{"formula": "CdNiF4 (cadmium nickel fluoride)", "case": "film, in (010) orientation,, about 10 Å thick ({110} on the underlying tetragonal axes)", "xc": "DFT (r2SCAN)", "ionization potential [eV]": 6.88}
{"formula": "K6MnTe4 (potassium manganese telluride)", "sg": "P6_3mc, No. 186", "case": "V_Te (q = 0) center (8-fold site), 44-atom cell", "xc": "SCAN0", "computed widest gap near the Fermi level [eV]": 1.428, "computed gap between filled and empty levels [eV]": 1.385, "net spin moment of the cell [μB]": 20, "largest spin moment on one atom [μB]": 4.560}